Formula	Symmetry	Case	Method	Remark	Result
gaseous ReF5	-	name: rhenium pentafluoride	CCSD(T)//ωB97X-D3(BJ)	not checked against measurements	adiabatic ionization potential 10.40 eV; vertical EA 2.19 eV; adiabatic electron affinity E_ea 3.43 eV; VDE (anion) 4.21 eV
layered hexagonal GaN doped with 50 cat% Sc, held flat	-	film constrained in plane to the (0001) net of the wurtzite phase, equibiaxial strain +2%, alloy modeled by one Ga₂₄Sc₂₄N₄₈ SQS	HSE06 on r2SCAN+rVV10 geometries	not checked against measurements	total energy relative to the wurtzite-structure film 98.1 meV per formula unit
one palladium atom incorporated on the nickel sublattice of NiSi at 1.7 Å below the Ni/Si-terminated (111) face	-	axes chosen so that b < a < c	rev-vdW-DF2	-	vertical position of Pd above the clean surface's outermost atoms -1.63 Å; Pd off-centering distance 0.06 Å; minimum Pd–Si interatomic distance 2.36 Å; minimum Pd–Ni interatomic distance 2.68 Å; atoms-in-molecules (AIM) charge of palladium -0.87 e; largest host-lattice atomic displacement u_max 0.18 Å
amorphous Si3N4 with 4.3 F and 4.3 NH per nm²	-	reaction N-H* + MoF6 → N-MoF5* + HF, 1.16 nm² cell	r2SCAN+rVV10	not checked against measurements; its edge-sharing tetrahedra may be unusually reactive; one patch of a glass that a learned potential made; the slab has a lower form	ΔE_r for forming the adsorbed products from the non-interacting reactants -0.39 eV; reaction energy to the fully separated products, referenced to the separated reactants 0.04 eV; ΔE_des (gaseous product) 0.43 eV
OH-terminated amorphous Al₂O₃ (7.2 OH nm⁻²)	-	reaction O-H* + Ru(tmm)(CO)3 → O-Ru(CO)3(tmm·H)* (Ru(tmm)(CO)3 = tricarbonyl(trimethylenemethane)ruthenium) at a full inhibitor layer of bis(dimethylamino)dimethylsilane (bound by SiMe2(NMe2)2 + H* → SiC4H12N* + C2H7N; 1.8 per nm²), less one molecule per cell,, A = 1.11 nm² per cell	r2SCAN+rVV10	not checked against measurements; one patch of a glass that a learned potential made; the slab has a lower form	ΔE_r for forming the adsorbed products from the non-interacting reactants -0.09 eV
gaseous (SiH2O)3	-	name: cyclotrisiloxane	binary-encounter-Bethe (BEB) theory on Hartree-Fock orbitals with an ωB97M-V threshold	not checked against measurements	electron collisional ionisation rate coefficient in a Maxwellian plasma with kT_e = 2 eV 1.4e-16 m³/s; electron collisional ionisation rate coefficient in a Maxwellian plasma with kT_e = 3 eV 1.5e-15 m³/s; electron collisional ionisation rate coefficient in a Maxwellian plasma with kT_e = 5 eV 1.2e-14 m³/s; electron collisional ionisation rate coefficient in a Maxwellian plasma with kT_e = 10 eV 7.7e-14 m³/s
α-quartz silicon(IV) oxide	#154	As on the Si site paired with F on the O site, charge -1, spin 1/2, about C1 symmetry, nucleus: F with 1 Si at 1.58 Å, part of the defect, 2.83 Å from the atom with the most spin	PBEsol on HSE06 geometries	this charge is never the stable one; in a test radical the isotropic part was over 25% off the all-electron value	a_iso(¹⁹F) 164 MHz; anisotropic ¹⁹F hyperfine constant b (A∥ = a + 2b) 12.7 MHz
interstitial N at the coincidence interface of Al3Sc(111) with Si-terminated 3C-SiC(111)	-	lowest-energy interstitial position, area per solute 1.16 nm², commensurate at 4:13 surface cells, twist angle of 13.9°, in-plane strains of 4.1% and 4.1% in SiC	r²SCAN	not checked against measurements; an idealized interface, with no sites tried inside the SiC	E_seg relative to a bulk Al₃Sc interstitial site (negative = bound) -1.86 eV
gas-phase ion-pair formation e⁻ + Ru(allyl)Br(CO)2 → Ru(allyl)(CO)2⁺ + Br⁻ + e⁻	-	-	r2SCAN-D4//ωB97X-D3(BJ)	not checked against measurements	reaction threshold energy from thermochemistry at 0 K 6.77 eV
yttrium aluminum garnet (Y₃Al₅O₁₂)	-	B interstitial	r²SCAN	this charge state isn't settled	Bader charge of the B atom in charge state -1 -0.45 e
Si (elemental silicon)	-	Al interstitial, in the most stable geometry along its diffusion pathway	r²SCAN	a rival form or path lies close; this method missed its lab check	triply degenerate eigenvalue of the elastic dipole tensor (q = +1, E_F = E_v, > 0 for dilatation of the crystal) 7.2 eV
clean Si-Co-Si trilayer-terminated CoSi₂(111)	-	C atom (bonded to 3 H and N; one of 4 alike) of intact adsorbed SiH2(NMe2)2, adsorbate coverage of 0.91 per nm²	r2SCAN+rVV10	partly dissociated, with a bond stretched by over 18%	length of the C–H bond 1.09 Å; length of the C–N bond 1.47 Å; vertical position with respect to the top non-H surface atom prior to adsorption 2.5 Å
gas-phase electron-impact dissociative ionization SnBrI + e⁻ → I⁺ + SnBr + 2e⁻	-	-	B2GP-PLYP-D3(BJ)//ωB97X-D3(BJ)	not checked against measurements	reaction threshold energy from thermochemistry at 0 K 13.01 eV
180° polarization domain wall on (112̄0) in wurtzite-structure CuBr	-	armchair-oriented inversion boundary	HSE06 on r2SCAN+rVV10 geometries	not checked against measurements; small changes of the gap are unreliable	calculated band gap E_g (of a single domain, on the supercell's k-mesh) 2.20 eV; calculated band gap E_g (with the walls, on the supercell's k-mesh) 2.15 eV; valence-band edge shift with respect to the single domain -0.07 eV; E_c − E_c(single domain) -0.11 eV
tetragonal ZrCo₂Si₂	#139	geometry optimized at the r²SCAN level	r²SCAN	-	ρ₀λ product along a (constant mean free path approximation) 16.8 ×10⁻¹⁶ Ω m²; resistivity–mean free path product for transport along c, constant-λ approximation 8.70 ×10⁻¹⁶ Ω m²; ρ·λ (constant-MFP model, with ρ taken as 3/Tr σ) 12.8 ×10⁻¹⁶ Ω m²
amorphous In-Ga-Zn oxide (In:Ga:Zn = 1:1:2)	-	O atom (of a hydroxyl; neighbours Ga at 1.97 Å (which has 5 O), Zn at 2.10 Å (4 O), Zn at 2.21 Å (4 O); H at 0.971 Å; 0.97 Å from the defect) at interstitial H (charge +1; as a hydroxyl; nearest metals Ga at 2.3 Å, Zn at 2.4 Å, Zn at 2.5 Å, Zn at 2.6 Å and In at 3.1 Å), 1 eV broadening, energy scale calibrated to ZnO's measured peak	LAK with a full core hole on r2SCAN geometries	not checked against measurements; a learned potential made the glass	O K-edge σ_abs at peak 1 of 3 1.46 Mb; oxygen K-edge photoabsorption cross section at peak 2 of 3 0.79 Mb; σ_peak (O K-edge XAS, peak 3 of 3) 0.71 Mb
gas-phase reaction SnMe2(OH)2 → SnMe(OH)2 + Me	-	-	PBE0-D3(BJ)	-	bond dissociation enthalpy (BDE) at 298 K 275.1 kJ/mol; entropy of reaction, ΔS_rxn (T = 298 K, P = 1 bar) 160 J/(mol K)
clean (110) surface of RuAl	-	C atom (bonded to 3 H and Si; one of 6 alike) of intact adsorbed SiMe3(NHSiMe3), adsorbate coverage of 1.00 per nm²	r2SCAN on r2SCAN+rVV10 geometries	at best metastable, as a reacted form is lower	Bader charge on C in the ground state -0.75 e; range of initial-state C 1s core-level shifts among like atoms (max − min) 0.42 eV
gas-phase conversion of WO₂Cl₂ to WO₂(SiH₃)Cl via silylation by Si₂H₆ with release of SiH₃Cl	-	-	ωB97X-D3(BJ)	-	transition-state entropy at 298 K and 1 bar (relative to the separated reactants, singlet path) -164.6 J/(mol K); zero-point contribution to the transition-state enthalpy (relative to the separated reactants, singlet path) 7.4 kJ/mol
gaseous Ta(OH)⁻	-	quartet, anion of: hydroxotantalum	ωB97X-D3(BJ)	-	Ta partial atomic charge (Hirshfeld) -0.70 e; Hirshfeld charge of the hydroxo ligand -0.30 e; spin population (Hirshfeld) of the tantalum atom 2.96; Hirshfeld ρ_s(OH ligand) 0.04
amorphous Ga-Zn oxide (Ga:Zn = 1:5)	-	Zn atom (bonded to 4 O at 1.90 to 2.06 Å) (the higher in coupling of 2 such), defect-free, quenched sample 1	LAK on r2SCAN geometries	such values missed their lab check; a learned potential made the glass	⁶⁷Zn NQCC (C_Q) 28.0 MHz
Pt(CH₃)₂_ads on platinum (111)	-	-	optB88-vdW//rev-vdW-DF2	the same calculation in rev-vdW-DF2 missed its lab check	formation energy w.r.t. Pt(s) + CH₄(g) + H₂(g) 1.27 eV
tetragonal Ca₂Pd₃Sb₄	#139	geometry optimized at the r²SCAN level	LAK	-	ρ₀λ product along a (constant mean free path approximation) 14.3 ×10⁻¹⁶ Ω m²; resistivity–mean free path product for transport along c, constant-λ approximation 101 ×10⁻¹⁶ Ω m²; ρ·λ (constant-MFP model, with ρ taken as 3/Tr σ) 20.0 ×10⁻¹⁶ Ω m²
gaseous MoOCl(NMe2)	-	name: chloro(dimethylamido)oxomolybdenum	ωB97M-V//ωB97X-D3(BJ)	a ground state's spin is unsure	Mo 4d character of the vertically ionized orbital 49 %; N 2p character of the vertically ionized orbital 25 %; Cl 3p character of the vertically ionized orbital 9 %; O 2p character of the vertically ionized orbital 6 %; H 1s character of the vertically ionized orbital 5 %; root-mean-square (RMS) radius of the orbital from which the electron is removed in vertical ionization 1.8 Å